Computed values

PBE predicts that rhombohedral ordered AlP₀.₅Sb₀.₅ (R3m, no. 160) (-0.5% biaxial strain in the (0001) plane) has a lowest zone-center optical phonon frequency (negative if imaginary) of 74.35 cm⁻¹.